Crystal & Space group & Case & expt. & Method & Result \\
\hline
TiMn$_2$NiO$_6$ & R$\bar{3}$, No. 148 & - & - & r²SCAN+U & calculated density 5.08 g/cc; energy above the convex hull of competing phases 28 meV/atom \\
chalcopyrite GaCuS$_2$ & I$\bar{4}$2d, No. 122 & H interstitial & - & r²SCAN+rVV10, against HSE06's band edges & donor level below the CBM 0.98 eV; defect acceptor level above the valence band edge 1.22 eV; distance of the deepest charge transition level from the closer band edge 0.98 eV \\
InCuSe$_2$ & P3m1, No. 156 & - & InCuSe2 (I-42d): formation enthalpy -200 kJ/mol & r²SCAN+rVV10 & formation enthalpy -0.45 eV/atom \\
CaCu6HgW8O32 & C2 & - & - & r²SCAN+U & mean atomic volume 11.4 Å³/atom \\
KY2SbTe2 & P-3m1 & (0001) surface & - & r²SCAN+rVV10 & surface formation energy 0.53 J m⁻² \\
MgNiSi & P4/nmm & - & - & r2SCAN & shear modulus of elasticity 46 GPa; E 121 GPa \\
NiCo & P$\bar{6}$m2, No. 187 & - & Co0.5Ni0.5 (alloy, Fm-3m): saturation moment per atom 1.14 μB & r2SCAN & magnetization M 1.28 Bohr magnetons per atom \\
KGd3O2NI3 & Fmmm & - & - & HSEsol & mean atomic volume 26.3 Å³/atom \\
PtMg$_{16}$Ca$_7$F$_{48}$ & Cm, No. 8 & - & - & r²SCAN0 & magnetization M 0.00 Bohr magnetons per atom \\
AlGaCuLiS$_4$ & P222$_1$, No. 17 & P-for-S substitution & - & r²SCAN+rVV10, against HSE06's band edges & defect acceptor level above the valence band edge 1.20 eV; distance of the deepest charge transition level from the closer band edge 1.20 eV; classical capture barrier 4.92 eV \\
Au5Bi2Sb4 & P-3m1 & (0001) surface & - & r²SCAN+D4 & work function Φ 4.45 eV \\
TiSrN$_2$ (001) surface & P4/nmm, No. 129 & - & - & r²SCAN+rVV10 & ionization potential 2.72 eV \\
GeAs$_4$Te$_7$ & P$\bar{3}$m1, No. 164 & - & - & r²SCAN+rVV10 & calculated density 6.28 g/cc; energy above the convex hull of competing phases 19 meV/atom; E$_{coh}$ per atom 2.80 eV/atom \\
Ti$_{11}$PdK$_{12}$S$_{30}$ & P1, No. 1 & - & - & r²SCANh & formation enthalpy -1.49 eV/atom \\
HfSc$_2$MgCa$_2$O$_8$ (001) surface & P2$_1$/c, No. 14 & - & - & r2SCAN & surface formation energy 1.36 J m⁻² \\
Hg$_3$As$_4$O$_{12}$I$_2$ & C2/m, No. 12 & - & - & HSE06 & calculated bandgap energy 1.78 eV \\
Sr2GaRuO6 & I4/m & - & - & r2SCAN & magnetization M 0.00 Bohr magnetons per atom \\
SnBe$_2$SiAs$_4$ & C2, No. 5 & H interstitial & - & the study of a defect (r²SCAN+rVV10, against HSE06's band edges) & E$_f$(defect) at E$_F$ = (E$_V$ + E$_C$)/2 for the most favorable chemical potentials 1.98 eV \\
Zr$_2$LaCN$_2$ & P$\bar{3}$m1, No. 164 & - & - & r2SCAN & compression modulus 203 GPa \\
V$_2$TaHfNaGe$_2$O & P4/nmm, No. 129 & - & - & r2SCAN & mean atomic volume 15.7 Å³/atom \\
Mg$_2$BiLuO$_6$ & R3, No. 146 & - & - & r2SCAN & mean atomic volume 12.1 Å³/atom \\
HfTa2C3 & P63/mcm & - & - & r2SCAN & calculated density 13.88 g/cc; energy above the convex hull of competing phases 48 meV/atom; E$_{coh}$ per atom 8.32 eV/atom; DOS(E$_F$) 0.43 per eV per atom \\
GaMg$_2$Ge$_2$P$_5$ & C222$_1$, No. 20 & - & - & the study of doping limits (r²SCAN, against HSE06's band edges) & E$_F$ − E$_V$ at the p-type doping limit 0.81 eV; CBM energy minus n-type Fermi-level pinning energy 0.78 eV; lower of the n-type and p-type doping limits 0.78 eV \\
Nb3SbSe6 & P6322 & - & - & r²SCAN+rVV10 & calculated bandgap energy 0.00 eV \\
In$_3$CaSr$_2$Na$_3$O$_9$ & C2, No. 5 & - & - & r2SCAN & calculated bandgap energy 3.12 eV \\
Ti$_2$PTe$_2$ & P6$_3$/mmc, No. 194 & - & - & r²SCAN+rVV10 & calculated density 5.71 g/cc; energy above the convex hull of competing phases 58 meV/atom; E$_{coh}$ per atom 4.66 eV/atom; DOS(E$_F$) 0.49 per eV per atom \\
SrPoO$_3$ & Pna2$_1$, No. 33 & - & - & HSE06 & calculated bandgap energy 3.51 eV \\
Zn$_5$Rh$_6$V & Cmmm, No. 65 & - & - & r2SCAN & shear modulus of elasticity 81 GPa; E 215 GPa \\
Sn$_2$Hf$_3$B$_3$ & Imma, No. 74 & - & - & r2SCAN & calculated bandgap energy 0.00 eV \\
Al$_3$BeZn$_5$LiAs$_2$S$_8$ & P1, No. 1 & - & - & r2SCAN & compression modulus 70 GPa \\
V$_2$SrO$_4$ & Pmmn, No. 59 & - & - & r2SCAN & magnetization M 0.00 Bohr magnetons per atom \\
BiLiF$_6$ & R$\bar{3}$, No. 148 & - & - & G₀W₀@r²SCAN & calculated G₀W₀ gap 7.10 eV \\